Calculated properties

Crystal, Symmetry, Case, Method, "Activation energy for lithium migration by the vacancy mechanism along the most favourable path, from a machine-learned interatomic potential [eV]"
Li5Fe3F12, "P1, #1", "ion: Li, by: vacancy, directions: 1", a learned potential (on structures that it relaxed and DFT didn't), 0.32
tetragonal lithium metaborate, -, "ion: Li, by: vacancy, directions: 1", a learned potential (on structures that it relaxed and DFT didn't), 0.28